Computed values

formula, symmetry, case, theory, remark, formation energy [eV]
TiSrBaSe4, #11, "neutral Ba vacancy, relative to the pure elements, supercell of 28 atoms", GGA-PBEsol, -, 6.50
Ni5PtFe6, #65, "neutral Fe vacancy (next to 4 Fe, 7 Ni and 1 Pt), relative to the pure elements, supercell of 36 atoms", r2SCAN+rVV10, doubtful: it includes the strain energy of another functional's geometry, 2.01
TaNb5As2P4, Cm, "neutral Nb vacancy (site 3 of 5), 36-atom cell, from the pure elements", r2SCAN+D3(BJ), -, 5.08
Al5As3Se3, #6, "neutral As self-interstitial, relative to the pure elements, supercell of 33 atoms", WC, doubtful: it includes the strain energy of another functional's geometry, 1.88
In3CuAg8, #156, "neutral Ag-on-Cu antisite defect, relative to the pure elements, supercell of 48 atoms", GGA-PBEsol, doubtful, -0.31
Ga2Sc5YN8, #8, "neutral Ga vacancy (5-fold site), relative to the pure elements, supercell of 48 atoms", LDA, doubtful: it includes the strain energy of another functional's geometry, 5.02
shandite Sn2Co3Se2, #166, "neutral Se vacancy, relative to the pure elements, supercell of 28 atoms", GGA-PBEsol, -, 2.19
Mn2CrGeS6, R3, "neutral Mn vacancy (site 1 of 2), 30-atom cell, from the pure elements", r²SCAN, -, 2.72